Compound & System & Method & Remark & Result \\
\hline
amorphous HfO2 with 6.7 OH per nm² & reaction C11H19O2* + H2O → Hthd + OH* at a full inhibitor layer of 2,2,6,6-tetramethyl-3,5-heptanedione (enol) (bound by Hthd + OH* → C11H19O2* + H2O; 1.7 per nm²), 1.19 nm² cell & optB88-vdW//r2SCAN+rVV10 & r2SCAN+rVV10 missed its lab check on layers' densities and losses; one patch of a glass that a learned potential made & reaction energy with the products still adsorbed, referenced to the separated reactants 0.69 eV; ΔE_r for non-interacting reactants going to non-interacting products 1.38 eV; energy of desorption of the volatile product 0.69 eV \\
amorphous Ta2O5 with 4.7 OH per nm² & reaction O-H* + MoCl5 → O-MoCl4* + HCl at a full inhibitor layer of butanethiol (bound by BuSH + OH* → C4H9S* + H2O; 3.1 per nm²), less one molecule per cell,, 1.27 nm² cell & HSE06-D3(BJ)//r2SCAN+rVV10 & not checked against measurements; one patch of a glass that a learned potential made; the slab has a lower form & ΔE_r for non-interacting reactants going to non-interacting products -1.11 eV \\